First-principles data

Q: What does DD-RSH-CAM with spin-orbit coupling give for lanthanum orthoantimonate (LaSbO$_{4}$) [P2$_{1}$/c, No. 14]?
A: The computed bandgap energy is 6.54 eV.

Task: estimate the r2SCANh result for CuMn6(P3O10)(P2O7)2 [P21/m].
Answer: computed bandgap energy 4.25 eV

Q: What does HSE06 give for lithium lanthanum tungstate (LiLaW$_{2}$O$_{8}$) [P-1, No. 2]?
A: The computed bandgap energy is 5.18 eV.

Task: estimate the r2SCAN+D4 result for rhombohedral germanium monotelluride.
Answer: computed bandgap energy 0.57 eV
In experiments on it, the optical gap is 0.8 eV (crystalline, approximate absorption edge, probably Burstein-shifted above the true gap).

Q: What does DD-RSH-CAM with spin-orbit coupling give for kesterite-type ZnAg2GeS4?
A: The computed bandgap energy is 2.70 eV.
Experimentally, ZnAg2GeS4 (tetragonal, I-42m) has a band gap of 2.5 eV.

Q: What does HSEsol give for Ir7MoN16 [P1]?
A: The computed bandgap energy is 0.75 eV.

Task: estimate the DD-RSH-CAM with spin-orbit coupling result for Mg2SnSe4 [Pnma].
Answer: computed bandgap energy 2.69 eV

Q: What does HSE06 give for Ag2GeSeS2 [Cmc21]?
A: The computed bandgap energy is 1.45 eV.

Q: What does r2SCAN give for Ca2BeN2 [P21/c]?
A: The computed bandgap energy is 2.45 eV.

Q: What does HSE06 give for Cr$_{4}$SiS$_{8}$ [F-43m, No. 216]?
A: The computed bandgap energy is 1.83 eV.

Q: What does r2SCANh give for Zn$_{16}$ZrSi$_{7}$O$_{32}$ [I-4, No. 82]?
A: The computed bandgap energy is 4.32 eV.

Q: What does HSE06 give for CaBiO3 [P21/c]?
A: The computed bandgap energy is 1.58 eV.

Task: estimate the HSE06+D3 result for HfW$_{17}$Se$_{36}$ [P-6m2, No. 187].
Answer: computed bandgap energy 0.00 eV

Q: What does HSE06 give for Ba3Bi2O [Pbam]?
A: The computed bandgap energy is 0.62 eV.

Q: What does HSE06 give for SiTe [R3m]?
A: The computed bandgap energy is 0.12 eV.
Measurements on SiTe (amorphous) find an optical gap of 1.24 eV (mobility edge to mobility edge transition, pump-probe reflectivity).

Task: estimate the DD-r2SCANH with spin-orbit coupling result for SrScF$_{5}$ [C2/c, No. 15].
Answer: computed bandgap energy 11.44 eV

Q: What does an optimally tuned hybrid give for Mg(NO3)2 [Pa-3]?
A: The computed bandgap energy is 8.48 eV.

Q: What does HSE06 give for chromium oxybromide (CrOBr) [Pmmn, No. 59]?
A: The computed bandgap energy is 2.78 eV.

Task: estimate the r2SCANh result for Bi$_{8}$Ga$_{16}$MoS$_{31}$ [P1, No. 1].
Answer: computed bandgap energy 1.54 eV

Q: What does r2SCAN give for HeNi48N16 [P312] (no spin)?
A: The computed bandgap energy is 0.00 eV.

Task: estimate the HSE06 result for SrMg(CO$_{3}$)$_{2}$ [R-3c, No. 167].
Answer: computed bandgap energy 7.18 eV

Q: What does HSE06 give for Sc$_{2}$GeTe$_{4}$ [R-3m, No. 166]?
A: The computed bandgap energy is 1.23 eV.

Q: What does r2SCANh give for BaSr$_{15}$In$_{16}$O$_{40}$ [P1, No. 1]?
A: The computed bandgap energy is 2.21 eV.

Task: estimate the PBE0 result for magnesium hafnate (MgHfO$_{3}$) [R3c, No. 161].
Answer: computed bandgap energy 7.65 eV

Task: estimate the r2SCAN+rVV10 result for Hf$_{4}$BN$_{3}$ [Pm-3m, No. 221].
Answer: computed bandgap energy 0.00 eV

Q: What does HSE06 give for α-PbO2-type GeO2 [Pbcn]?
A: The computed bandgap energy is 4.07 eV.
As measured, GeO2 (rutile, P42/mnm) has a band gap of 4.68 eV.

Q: What does HSE06 give for Zn$_{2}$Sn$_{2}$SbP$_{3}$ [C2, No. 5]?
A: The computed bandgap energy is 1.06 eV.

Q: What does r2SCAN give for Ca$_{2}$Pd$_{6}$Sb [R-3m, No. 166] (no spin)?
A: The computed bandgap energy is 0.00 eV.

Task: estimate the HSE06 result for orthorhombic-I ZrO2 [Pbca].
Answer: computed bandgap energy 5.38 eV
As measured, ZrO2 (phase not stated) has a band gap of 5.8 eV (gate oxide).

Task: estimate the r2SCAN+rVV10 result for Bi$_{2}$InO$_{6}$ [P321, No. 150].
Answer: computed bandgap energy 0.00 eV

Q: What does HSE06 give for CaPb$_{3}$Te$_{4}$ [Pm-3m, No. 221]?
A: The computed bandgap energy is 1.25 eV.

Q: What does an optimally tuned hybrid with spin-orbit coupling give for AgAlP$_{2}$Se$_{6}$ [C2, No. 5]?
A: The computed bandgap energy is 2.32 eV.
As measured, AgAlP2Se6 (monoclinic) has a band gap of 2.42 eV.